{"formula": "Ba5Ca", "case": "(10-10)-oriented slab, thickness ≈ 13 Å, indexed as {11-20} in the underlying hexagonal cell, Mg substituted for the outermost Ba", "xc": "r²SCAN", "density of states within about 0.2 eV of the Fermi level [states/eV per atom]": 0.987}
{"formula": "Mg3Cd3S2Te4", "sg": "P1", "case": "point defect Bi_{Te} (site 3 of 4), site fraction 1/12", "xc": "r2SCAN+rVV10", "remark": "doubtful: it includes the strain energy of another functional's geometry", "substitution energy [eV]": 2.33}